First-principles data

Within r2SCAN+rVV10, monoclinic RhSbSe4 [C2/m, #12] is found to have a DOS effective mass m*_DOS (holes) of 0.97 m_0, an effective DOS N_v (T = 300 K) of 2.4e+19 cm^-3 and a splitting of the top two valence bands of 0.50 eV. Within DFT (r2SCAN), tetragonal V-W-Al compound VW2Al [P4_2/mmc, #131] is found to have a NN V–V separation of 2.41 angstrom, a NN W–W separation of 2.48 angstrom and a W–Al nearest-neighbor distance of 2.71 angstrom.